Computed values

The (310) surface of Ta2WSi (space group P42/nbc) was studied in DFT-r2SCAN, where its γ_surf equals 2.86 J/m2.
AgCrVO4 (space group P-1, #2) was studied in r²SCAN+U (remark: the magnetic order is undecided), where its largest atomic magnetic moment equals 2.42 μB, its magnetization equals 0.50 T and its energy gain of the FM state over the most stable alternative spin configuration equals 0.0 meV per magnetic atom.
MgWAg2 (space group P4/nmm, #129) was studied in DFT-r2SCAN, where its volume per atom equals 17.1 Å^3/atom.
ZrSiO4 (space group I41/amd) was studied in the RPA on formation and cohesion (on r²SCAN's orbitals), where its E_coh (RPA) equals 6.78 eV/atom.
Within r²SCAN+rVV10, V3Se5 (space group C2/c) is found to have a ΔE_f of -0.91 eV/atom.
NaBa2IrO6 (space group Fm-3m, #225) was studied in DFT-r2SCAN, where its magnetic moment equals 0.00 μB per atom.
Sc7Si3 (space group Pnma, #62) was studied in DFT-r2SCAN, where its theoretical density equals 3.14 g/cm3, its energy relative to competing phases equals 59 meV/atom, its cohesion energy equals 4.81 eV/atom and its electronic density of states at the Fermi level N(E_F) equals 0.60 per eV per atom.
Within r²SCAN+U, MnFe2In3O9 (space group Cmcm, #63) is found to have a K_0 of 185 GPa.
Within DFT-HSE06, RbLiHfTeO6 (space group R3) is found to have a calculated band gap of 4.51 eV.
ScGaN2 (space group P3m1, #156) was studied in DFT-r2SCAN, where its theoretical density equals 5.20 g/cm3, its energy relative to competing phases equals 34 meV/atom, its cohesion energy equals 5.49 eV/atom and its electronic density of states at the Fermi level N(E_F) equals 0.06 per eV per atom.
Within DFT-r2SCAN, Sr2YAlO5 (space group P21) is found to have a theoretical density of 4.61 g/cm3, an energy relative to competing phases of 20 meV/atom and a cohesion energy of 6.19 eV/atom.
Within r²SCAN+rVV10, Cu5TeS4 (space group I4/mmm, #139) is found to have a calculated band gap of 0.00 eV.